Computed values

We ran Meep, on r²SCAN+rVV10 with the gap of HSE06 on Ca4SnTe5 (space group R-3m) and found that its polarization extinction ratio (PER) of the wire grid at 248 nm is 28.0 dB and its transmission of the wire grid at 248 nm is 47 %. When orthorhombic Ge3O3N2 (space group #55) is calculated with r²SCAN, the total magnetic moment per atom is 0.00 μ_B/atom. When monoclinic Cu4Si2SeS5 (space group #8) is calculated with r²SCAN with the gap of HSE06, with independent particles, the k_film(248 nm) is 1.58 and the optical constant n of the film at a wavelength of 248 nm is 2.84. We ran r²SCAN on hexagonal ScNbC2 (space group #194) and found that its enthalpy of formation is -0.63 eV atom⁻¹. When hexagonal ZrAl3C3 (space group #194) is calculated with r²SCAN, from the optical spectrum, the plasma frequency of the conduction electrons is 4.25 eV. We ran r²SCAN on hexagonal In3PO4 (space group #173) and found that its ε∞ (r2SCAN) is 7.82. When the tetragonal La5Ge3N(201) surface (space group #130) is calculated with PBEsol, the γ_surf is 0.95 J/m2. We ran r²SCAN on orthorhombic ScVCoB6 (space group #55) and found that its enthalpy of formation is -0.70 eV atom⁻¹. When rhombohedral Li2CoFeO4 (space group #166) is calculated with r²SCAN+U (remark: the magnetic order is undecided), the total magnetic moment per atom is 0.62 μ_B/atom. When cubic lithium aluminium oxide (LiAlO2) (space group #230) is calculated with r²SCAN, the shear modulus μ is 45 GPa and the Young's modulus of elasticity is 117 GPa. We ran r²SCAN on trigonal SrNi9 (space group #147) and found that its average volume per atom is 14.9 Å3/atom. We ran r²SCAN on orthorhombic Cu3NiPd2O6 (space group #53) and found that its shear modulus μ is 43 GPa and its Young's modulus of elasticity is 120 GPa. We ran r²SCAN+U on rhombohedral VSiO3 (space group #148) and found that its shear modulus μ is 141 GPa and its Young's modulus of elasticity is 351 GPa. When Y2ZnAlSiAsO2 (space group R3m) is calculated with HSE06 with spin-orbit coupling where it matters, over all directions, the electron effective mass is 0.31 m_0. When monoclinic Ba3ScN3 (space group #12) is calculated with r²SCAN, the total magnetic moment per atom is 0.00 μ_B/atom. When the orthorhombic Gd2CoIrB4(011) surface (space group #31) is calculated with r²SCAN+rVV10, the γ_surf is 2.01 J/m2. When tetragonal ZnBe7O8 (space group #115) (temperature: 300) is calculated with HSE06, the largest principal value of the lattice thermal conductivity tensor at room temperature (HSE06, phonon BTE) is 118.75 W m-1 K-1, the mean lattice contribution to the thermal conductivity at room temperature with all elements monoisotopic (Boltzmann equation, HSE06) is 90.05 W m-1 K-1, the HSE06-BTE ratio of four-phonon to total scattering for heat-conducting modes at room temperature is 3.8 %, the thermal-conductivity-weighted median phonon mean free path at room temperature from HSE06 BTE calculations is 53.8 nm, the lattice thermal conductivity κa at room temperature (Boltzmann transport, HSE06 hybrid functional) is 118.75 W m-1 K-1 and the lattice thermal conductivity along the b axis at room temperature from the Boltzmann transport equation with HSE06 is 118.75 W m-1 K-1. When cubic Ba4ZnGa12Ge4P6 (space group #217) is calculated with r²SCAN, the enthalpy of formation is -0.55 eV atom⁻¹. When Be2GaVO6 (space group P-1) is calculated with G0W0 with spin-orbit coupling, the theoretical bandgap energy is 3.40 eV. We ran r²SCAN on monoclinic Ir4Si5 (space group #11) and found that its average volume per atom is 14.5 Å3/atom. We ran r²SCAN on the monoclinic CoNiP6(20-1) surface (space group #12) (NSP calculation) and found that its γ_surf is 1.16 J/m2. When Au3SbS3 (space group R3c) (temperature: 300) is calculated with r²SCAN+rVV10, the r2SCAN-BTE phonon thermal conductivity at room temperature, maximised over all directions is 1.38 W m-1 K-1, the r2SCAN-BTE orientationally averaged lattice thermal conductivity at room temperature in the isotopically pure limit is 1.08 W m-1 K-1, the four-phonon (4ph) share of scattering among the phonons responsible for heat transport at room temperature from the Peierls–Boltzmann equation in r2SCAN is 22.7 %, the Λ50 at room temperature (phonon BTE, r2SCAN) is 23.8 nm, the κph,a (300 K, r2SCAN BTE) is 0.93 W m-1 K-1 and the BTE-calculated b-direction phonon thermal conductivity κph at room temperature in r2SCAN is 0.93 W m-1 K-1. We ran r²SCAN on rhombohedral SiO2S (space group #166) and found that its average volume per atom is 15.2 Å3/atom. We ran a learned potential, on a structure that the potential relaxed and DFT didn't on cubic Cu12Be3Si4 (space group #220) and found that its V_MLIP (MLIP-relaxed geometry, not DFT-relaxed) is 11.29 Å3/atom, its energy of formation ΔEf from a machine-learned interatomic potential at the geometry optimized with that potential rather than DFT is -0.031 eV atom⁻¹ and its MLIP energy above competing phases (MLIP-relaxed structure, no DFT relaxation) is 42 meV atom⁻¹.